* bulk Ge (Fd-3m) containing B_Ge defects at a site fraction of 1.56% (6.8×10²⁰ cm⁻³), periodic neutral impurities, r2SCAN lattice of the undoped host, spin-orbit coupling neglected, conduction band minimum taken at the L point: HSE06 on r²SCAN geometries (remark: not checked against measurements) Fermi level below the valence band edge (undoped host with as many holes in rigid bands) 0.322 eV, density of states at the Fermi level (undoped host with as many holes in rigid bands) 3.4e+21 per eV per cm³